With PBEsol, we obtain for Ba2NiCu (Amm2) (on the lattice of Ba2PtCu) an average DOS within approximately ±0.2 eV of the Fermi level of 0.802 states/eV per atom, a mean Fermi speed of 3.267 10⁵ m/s, a directionally averaged bare plasma frequency of 3.208 eV and a (ρλ)_avg over directions of 20.02 10⁻¹⁶ Ω m². Calculations on Au2GeTe3 (Imm2) with LDA yield an average DOS within approximately ±0.2 eV of the Fermi level of 0.274 states/eV per atom. With optB88-vdW, we obtain for VMoN2 (Pnnm) (on the lattice of NbMoN2) an average DOS within approximately ±0.2 eV of the Fermi level of 0.564 states/eV per atom. With BEEF-vdW, we obtain for Ti2GaP (Cmcm) (on the lattice of Zr2GaP) an average DOS within approximately ±0.2 eV of the Fermi level of 0.799 states/eV per atom. Calculations on Zr2TaC3 (Immm) with r2SCAN yield an average DOS within approximately ±0.2 eV of the Fermi level of 0.226 states/eV per atom, a directionally averaged bare plasma frequency of 5.538 eV and a (ρλ)_avg over directions of 12.81 10⁻¹⁶ Ω m². With LDA (VWN), we obtain for cubic CaNbO3 an average DOS within approximately ±0.2 eV of the Fermi level of 0.235 states/eV per atom. Calculations on NbMoS3Se (P3m1) (-0.75% uniaxial strain along [11-20]) with HSE06+D3(BJ) yield an average DOS within approximately ±0.2 eV of the Fermi level of 0.353 states/eV per atom, a strain energy of 0.636 meV atom⁻¹ and a σ_uniaxial (tensile > 0) of -1.608 GPa. With WC, we obtain for LaZnSi (P6_3/mmc) an average DOS within approximately ±0.2 eV of the Fermi level of 0.755 states/eV per atom. Calculations on YOsGe3 (I4mm) with r2SCAN yield an average DOS within approximately ±0.2 eV of the Fermi level of 0.337 states/eV per atom. With r2SCAN+SOC, we obtain for Ba2Co2OSe2F2 (I4/mmm) an average DOS within approximately ±0.2 eV of the Fermi level of 0.217 states/eV per atom, a maximum local spin moment of 2.542 Bohr magnetons and a largest single-atom μ_orb (magnitude) of 0.070 Bohr magnetons. Calculations on HfAg2 (P6/mmm) (on the lattice of HfCu2) with TM yield an average DOS within approximately ±0.2 eV of the Fermi level of 0.488 states/eV per atom and a mean Fermi speed of 5.453 10⁵ m/s. With PBEsol, we obtain for Cr2Mn (Cmcm) (+1.6% biaxial strain in the (010) plane, other dimensions held) an average DOS within approximately ±0.2 eV of the Fermi level of 1.259 states/eV per atom, a strain energy of 11.05 meV atom⁻¹ and a mean in-plane stress σ∥ (positive = tensile) of 9.736 GPa. With HISS+SOC, we obtain for Pb2NH (P-3m1) an average DOS within approximately ±0.2 eV of the Fermi level of 0.195 states/eV per atom and a mean Fermi speed of 6.770 10⁵ m/s. Calculations on Zr3In (Pmmm) with optB86b-vdW yield an average DOS within approximately ±0.2 eV of the Fermi level of 1.186 states/eV per atom. With PBEsol, we obtain for CaTi2Cu3 (P4/mmm) (on the lattice of CaTi2Ir3) an average DOS within approximately ±0.2 eV of the Fermi level of 0.927 states/eV per atom, a degree of spin polarisation around EF of 5.06 % and a maximum local spin moment of 0.387 Bohr magnetons. With r2SCAN+D3(BJ), we obtain for CdSn3O4 (Amm2) (+2% biaxial strain in the (001) plane) an average DOS within approximately ±0.2 eV of the Fermi level of 0.023 states/eV per atom, a strain energy of 6.531 meV atom⁻¹ and a mean in-plane stress σ∥ (positive = tensile) of 2.948 GPa. Calculations on TiVW (P3m1) with PBEsol yield an average DOS within approximately ±0.2 eV of the Fermi level of 1.238 states/eV per atom, a mean Fermi speed of 2.879 10⁵ m/s, a G_VRH of 65.22 GPa, a VRH Young's modulus of 176.7 GPa, an elastic stiffness coefficient c11 of 279.1 GPa and an elastic stiffness coefficient c12 of 182.5 GPa. Calculations on PbWF6 (Fm-3m) (on the lattice of CaWF6) with rSCAN (remark: doubtful: the average over energy may be far from the value at the Fermi level itself, and can even change the other way) yield an average DOS within approximately ±0.2 eV of the Fermi level of 1.931 states/eV per atom. With PBEsol, we obtain for ZnRh3 (P-6m2) an average DOS within approximately ±0.2 eV of the Fermi level of 1.198 states/eV per atom, a mean Fermi speed of 3.276 10⁵ m/s, a directionally averaged bare plasma frequency of 5.808 eV, a ħω_p,ab of 6.460 eV, a c-axis Drude plasma frequency of 4.211 eV and a (ρλ)_avg over directions of 6.365 10⁻¹⁶ Ω m². Calculations on Hf4ZnGeC2 (P-6m2) (on the lattice of Hf4AuGeC2) with v2-sregTM (remark: doubtful: the average over energy may be far from the value at the Fermi level itself, and can even change the other way) yield an average DOS within approximately ±0.2 eV of the Fermi level of 0.418 states/eV per atom. Calculations on CaCu3Si (I4mm) with PBEsol yield an average DOS within approximately ±0.2 eV of the Fermi level of 0.423 states/eV per atom, a G_VRH of 26.36 GPa, a VRH Young's modulus of 72.36 GPa, an elastic stiffness coefficient c11 of 155.8 GPa, an elastic stiffness coefficient c12 of 32.39 GPa and an elastic stiffness coefficient c13 of 90.77 GPa. With PBEsol, we obtain for ScPd4AlGa2 (P4/mmm) an average DOS within approximately ±0.2 eV of the Fermi level of 0.430 states/eV per atom, a G_VRH of 41.13 GPa, a VRH Young's modulus of 113.4 GPa, an elastic stiffness coefficient c11 of 235.5 GPa, an elastic stiffness coefficient c12 of 86.56 GPa and an elastic stiffness coefficient c13 of 146.7 GPa. Calculations on Li3YSb2 (P-3m1) with LDA yield an average DOS within approximately ±0.2 eV of the Fermi level of 0.062 states/eV per atom. With r2SCAN+SOC, we obtain for Sc4Au3In (R-3m) (at 1.5 GPa) an average DOS within approximately ±0.2 eV of the Fermi level of 0.651 states/eV per atom.